Computed values

1. La2Y3Sn4 [P21/c]: r2SCAN meta-GGA Fermi-level density of states 0.52 per eV per atom